First-principles data

| Formula | Symmetry | Theory | Result |
|---|---|---|---|
| Ba2ZnGa2 intermetallic | C2/m | r2SCAN meta-GGA | resistivity times mean free path along worst axis 33.7 ×10⁻¹⁶ Ω m² |
| RbPbCo2Cl8 | R-3 | r²SCAN+U+rVV10 | resistivity times mean free path along worst axis 382 ×10⁻¹⁶ Ω m²; spin polarisation of current -30 % |